Computed values

LaSbIn2O6 in R32, #155 by DFT-PBEsol => calculated minimum direct band gap 1.398 eV
double hexagonal close-packed Mg by RPBE (remark: doubtful) => mean carrier speed at the Fermi energy 8.615 10⁵ m/s